{"compound": "Re3N", "space_group": "P-6m2", "system": "r2SCAN-optimized geometry", "method": "HSE06 + Boltzmann transport with a constant mean free path", "remark": "the same calculation in r2SCAN missed its lab check", "apparent carrier concentration from the magnitude of the mean Hall coefficient at 295 K [×10²² cm⁻³]": 11.1, "295 K Hall mobility per nm of MFP [cm2/V·s]": 0.646}
{"compound": "Sc4BCl6", "space_group": "Pbam", "system": "relaxed using the r2SCAN functional, c the shortest axis and b the longest", "method": "HSE06 + Boltzmann transport with a constant mean free path", "remark": "the same calculation in r2SCAN missed its lab check; so anisotropic that a polycrystal's value can lie far from the mean", "apparent carrier concentration from the magnitude of the mean Hall coefficient at 295 K [×10²² cm⁻³]": 0.0512}
{"compound": "HfCuSi2", "space_group": "P4/nmm", "system": "r2SCAN structure", "method": "LAK + Boltzmann transport with a constant mean free path", "remark": "the same calculation in r2SCAN missed its lab check", "apparent carrier concentration from the magnitude of the mean Hall coefficient at 295 K [×10²² cm⁻³]": 1.27, "295 K Hall mobility per nm of MFP [cm2/V·s]": 3.38}
{"compound": "C49 hafnium disilicide", "system": "relaxed using the r2SCAN functional, c the shortest axis and b the longest", "method": "PBEsol + Boltzmann transport with a constant mean free path", "remark": "the same calculation in r2SCAN missed its lab check; so anisotropic that a polycrystal's value can lie far from the mean", "apparent carrier concentration from the magnitude of the mean Hall coefficient at 295 K [×10²² cm⁻³]": 0.410, "295 K Hall mobility per nm of MFP [cm2/V·s]": 7.09}